At the harmonic transition-state theory on r2SCAN+rVV10//rev-vdW-DF2 level, the RhSi(011) surface process Si₃H₈* + F* → SiH₃SiH₂SiH₂* + HF* (terminating layer Si, MnP-type crystal, axis order b < a < c) (remark: the same calculation in rev-vdW-DF2 missed its lab check on barriers; only an estimate, as no saddle converged) shows a base-10 logarithm of the per-site forward rate constant in s⁻¹ at 200 °C and unit coverages of -3.3, a base-10 logarithm of the per-site forward rate constant in s⁻¹ at 300 °C and unit coverages of -0.3, a base-10 logarithm of the per-site forward rate constant in s⁻¹ at 400 °C and unit coverages of 1.8 and a log₁₀(k_−1/s⁻¹), reverse step, per site with θ = 1 for each reacting adsorbate, T = 300 °C of 3.5. At the HSE06 (relaxed in HSE06) level, F interstitial in amorphous In-Ga-Zn-O (In:Ga:Zn = 2:3:1) (site occupied as fluoride at defect charge -1, F sitting 2.06 and 2.27 Å from two Ga cations and 2.16 Å from one In, electron chemical potential at the CBM, ½F₂ reference state) (remark: a learned potential made the glass; not checked against measurements; one site in one model) shows a charged-state formation energy (q = -1) of -3.39 eV. According to HSE06-D3(BJ)//r2SCAN+rVV10, the reaction Zr* + 4 F* + HCOOH(g) → Zr vacancy + ZrF3(HCOO)(g) + HF(g) at a top Zr atom (originally bonded to 6 F) on ZrF₄(-111) in the β phase (1.80 nm² supercell) (remark: r2SCAN+rVV10 missed its lab check on which materials etch) has an overall reaction energy per removed atom of 2.65 eV. At the HSE06 (partly with r2SCAN force constants) + T-matrix and Boltzmann transport level, interstitial As in C [Fd-3m] (RTA at 300 K, q = +1, S = 2/2, n_def = 1×10²⁰ cm⁻³, without phonon–carrier scattering) (remark: the same calculation in r2SCAN missed its lab check on dopants that give free carriers; leaves out scattering by the defect's spin or reorientation; from a small supercell, whose images affect the defect strongly) shows a phonon frequency f_50 at 50% of the accumulated κ_ph of 5.0 THz and a MFP at the 50% point of the phonon thermal conductivity accumulation function of 170 nm.